Calculated properties

We ran r²SCAN on Ca₂GaGe in Amm2 and found that its width of hyperbolic range is 0.48 eV and its mean interband ε2 from 800 to 2500 nm is 7.0.

When Th3Al2 in P4/mbm is calculated with r²SCAN, the width of hyperbolic range is 0.00 eV and the mean interband ε2 from 800 to 2500 nm is 60.

We ran r²SCAN on ScZrRu in Ima2 and found that its width of hyperbolic range is 0.00 eV and its mean interband ε2 from 800 to 2500 nm is 42.

When Al₁₂BaNi₆ in R3̄m is calculated with r²SCAN, the width of hyperbolic range is 0.00 eV and the mean interband ε2 from 800 to 2500 nm is 44.

When AsLa₄Se₃ in I4/mmm is calculated with r2SCAN+rVV10, the width of hyperbolic range is 0.00 eV and the mean interband ε2 from 800 to 2500 nm is 1.4.

We ran r²SCAN on IrCuGa4 in I41/amd and found that its width of hyperbolic range is 0.00 eV and its mean interband ε2 from 800 to 2500 nm is 48.

We ran r²SCAN on BaZnP2 in I4/mmm and found that its width of hyperbolic range is 1.43 eV and its mean interband ε2 from 800 to 2500 nm is 4.7.

We ran r²SCAN on Au₂CuTa in P4mm and found that its width of hyperbolic range is 0.00 eV and its mean interband ε2 from 800 to 2500 nm is 43.

When Ga₃Zn₅ in I4̄m2 is calculated with r²SCAN, the width of hyperbolic range is 0.00 eV and the mean interband ε2 from 800 to 2500 nm is 55.

We ran r²SCAN on Mg₂NSn in R3̄m and found that its width of hyperbolic range is 2.30 eV and its mean interband ε2 from 800 to 2500 nm is 17.

When BaCa₂PdY in P4/mmm is calculated with r²SCAN, the width of hyperbolic range is 0.00 eV and the mean interband ε2 from 800 to 2500 nm is 31.

We ran r²SCAN on GaGe₂Pt₇ in I4/mmm and found that its width of hyperbolic range is 0.00 eV and its mean interband ε2 from 800 to 2500 nm is 44.

We ran r²SCAN on Ba₂Mg₅Zn₁₂ in R3̄m and found that its width of hyperbolic range is 0.00 eV and its mean interband ε2 from 800 to 2500 nm is 71.

We ran r²SCAN on La6Ag2Au in P-3m1 and found that its width of hyperbolic range is 0.00 eV and its mean interband ε2 from 800 to 2500 nm is 44.

We ran r²SCAN on Au₂BiPd in P4/mmm and found that its width of hyperbolic range is 0.00 eV and its mean interband ε2 from 800 to 2500 nm is 32.

When GaInMgSc in Pmmm is calculated with r²SCAN, the width of hyperbolic range is 0.00 eV and the mean interband ε2 from 800 to 2500 nm is 22.

When NiPd₂Pt₂ in I4/mmm is calculated with r²SCAN, the width of hyperbolic range is 0.00 eV and the mean interband ε2 from 800 to 2500 nm is 55.

We ran r²SCAN on AuInMg in P6̄2m and found that its width of hyperbolic range is 0.00 eV and its mean interband ε2 from 800 to 2500 nm is 61.

We ran r²SCAN on Al₂MgPd₂ in P4/mbm and found that its width of hyperbolic range is 0.00 eV and its mean interband ε2 from 800 to 2500 nm is 33.

When Ta2IrAu in P4/mmm is calculated with r²SCAN, the width of hyperbolic range is 0.00 eV and the mean interband ε2 from 800 to 2500 nm is 32.

We ran r2SCAN+rVV10 on BaBiPt₂Sb in P2₁/m and found that its width of hyperbolic range is 0.00 eV and its mean interband ε2 from 800 to 2500 nm is 30.

When AgY₃ in Immm is calculated with r²SCAN, the width of hyperbolic range is 0.00 eV and the mean interband ε2 from 800 to 2500 nm is 31.

When PtAuSn2 in P-3m1 is calculated with r²SCAN, the width of hyperbolic range is 0.00 eV and the mean interband ε2 from 800 to 2500 nm is 35.

We ran r²SCAN on LaMg₄Ru in Pmma and found that its width of hyperbolic range is 0.00 eV and its mean interband ε2 from 800 to 2500 nm is 37.

We ran r²SCAN on Ca₃PdZn₈ in R3̄m and found that its width of hyperbolic range is 0.00 eV and its mean interband ε2 from 800 to 2500 nm is 48.

We ran r²SCAN on LaSc₃ in P6̄m2 and found that its width of hyperbolic range is 0.00 eV and its mean interband ε2 from 800 to 2500 nm is 46.

We ran r²SCAN on GaMoNi₆ in P4/mmm and found that its width of hyperbolic range is 0.00 eV and its mean interband ε2 from 800 to 2500 nm is 58.

We ran r²SCAN on AgCu₂Ga₂Zn₂ in C2/m and found that its width of hyperbolic range is 0.00 eV and its mean interband ε2 from 800 to 2500 nm is 53.

We ran r²SCAN on Sr2Ir4InSb3 in P-4m2 and found that its width of hyperbolic range is 0.00 eV and its mean interband ε2 from 800 to 2500 nm is 37.

When As₂Hf₆Ni in P6̄2m is calculated with r²SCAN, the width of hyperbolic range is 0.00 eV and the mean interband ε2 from 800 to 2500 nm is 27.

We ran r²SCAN on GaMg₆Si in Amm2 and found that its width of hyperbolic range is 0.00 eV and its mean interband ε2 from 800 to 2500 nm is 52.

When CaGaGeRh₂ in I4mm is calculated with r²SCAN, the width of hyperbolic range is 0.00 eV and the mean interband ε2 from 800 to 2500 nm is 20.